First-principles data

Task: estimate the PBEsol on HSE06 bands + spin-orbit coupling result for LiYRhAs (space group #216) (remark: doubtful).
Answer: electron mobility averaged over all directions at 300 K 52.13 cm²/(V s)

Q: What does PBEsol on HSE06 bands + spin-orbit coupling give for sphalerite (zinc sulphide) (-2% uniaxial strain along [001])?
A: The electron mobility averaged over all directions at 300 K is 447.6 cm²/(V s), the electron mobility along the stress direction at 300 K is 446.1 cm²/(V s), the average μ<sub>e</sub> perpendicular to the stress direction at T = 300 K is 448.3 cm²/(V s), the directionally averaged hole mobility at 300 K is 57.62 cm²/(V s), the hole mobility along the stress direction at 300 K is 69.00 cm²/(V s) and the μ<sub>p</sub> (⊥ stress, avg., 300 K) is 51.93 cm²/(V s).
In experiments on unstrained ZnS (cubic, F-43m), the hole mobility is 0.001 m²/(V s) (298 K). In experiments on unstrained ZnS (zincblende, F-43m), the electron mobility is 0.014 m²/(V s) (293 K).